Simulation summary

At the DFT (r2SCAN) level, AgMgHg2F8 (P-1) shows an absolute value of the spin moment μS at the Ag site (SOC included) of 0.56 μB.
According to r²SCAN shifted to the HSE06 gap, Fr3Y(AsO4)2 (P-3m1) has an index of refraction at 589 nm for light polarized perpendicular to the c-axis of 1.77 and a nc(589 nm) of 1.75.
According to DFT (r2SCAN), MgHf4Pd15 (P4/mmm) has an electron occupation of the 5d subshell per hafnium atom of 2.7, a barycentre of the filled part of the Hf 5d band referenced to the Fermi energy of -3.33 eV, an electron occupation of the 4d subshell per palladium atom of 9.3 and a barycentre of the filled part of the Pd 4d band referenced to the Fermi energy of -3.13 eV.
According to DFT (r2SCAN), Ga₃Au₂La (#191) has a mean Bader basin volume V_Bader of La of 22.5 Å3, a mean Bader basin volume V_Bader of Au of 22.2 Å3 and a mean Bader basin volume V_Bader of Ga of 17.4 Å3.
According to DFT (r2SCAN), CoFeHfSc (#99) has a N_3d(EF) of Sc in states/(eV·Sc atom) of 0.17, a N_5d(EF) of Hf in states/(eV·Hf atom) of 0.14, a N_3d(EF) of Fe in states/(eV·Fe atom) of 0.25 and a N_3d(EF) of Co in states/(eV·Co atom) of 0.095.
According to DFT (r2SCAN), half-Heusler CoNbGe has an electron occupation of the 4p subshell per germanium atom of 3.1 and a germanium 4p band centre (filled states only, valence band top at zero) of -2.80 eV.
At the r²SCAN+rVV10 level, C6H14N4O6Zn (P-1) shows an electron effective mass of 3.30 m0.
At the r²SCAN+rVV10 level, Na3AgU2Se6 (C2/m) shows an electron occupation of the 4d subshell per silver atom of 9.9, a barycentre of the filled part of the Ag 4d band referenced to the Fermi energy of -3.75 eV, an electron occupation of the 6d subshell per uranium atom of 2.4, an electron occupation of the 5f subshell per uranium atom of 2.9, a barycentre of the filled part of the U 5f band referenced to the Fermi energy of -1.05 eV and an electron occupation of the 4p subshell per selenium atom of 4.7.